DFT results

When K<sub>2</sub>NaSb (potassium sodium antimonide) (space group P6<sub>3</sub>mc) is calculated with rev-vdW-DF2 (remark: doubtful: it includes the strain energy of another functional's geometry), the formation energy referenced to the P63/mmc phases of Na<sub>3</sub>Sb and K<sub>3</sub>Sb is 34.66 meV/atom.